First-principles data

Q: What does rev-vdW-DF2 on r2SCAN+rVV10 geometries give for the reaction Se-Se + HCl → Se-Cl + H-Se of one molecule with one Se-Se bond in amorphous GeSe2 (lowest found in a search over such bonds) (remark: barely checked against measurements; a learned potential made the glass; probably about 0.2 eV too low, to judge by coupled cluster on molecules; the attacked bond doesn't fully break)?
A: The transition-state energy (relative to the free gas and the empty glass) is 0.85 eV.

Task: estimate the PBE0-D3(BJ) on r2SCAN+rVV10 geometries result for the reaction Zn-O + CH3OH → Zn-OCH3 + H-O of one molecule with one Zn-O bond in InGaZnO$_{4}$ in the amorphous state (lowest value found among bonds of this type) (remark: barely checked against measurements; a learned potential made the glass; probably about 0.2 eV too low, to judge by coupled cluster on molecules; the search is unsure in glasses with a metal; the molecule may have easier ways to react; a higher saddle may lie on the way).
Answer: transition-state energy (relative to the free gas and the empty glass) 0.95 eV